Simulation summary

ordered AlAs0.25Sb0.75 in R3m was studied in MACE-MPA-0 (machine-learned potential), where its compression modulus equals 56 GPa.

LiPbAs in P4/nmm was studied in DFT-PBEsol, where its compression modulus equals 48 GPa.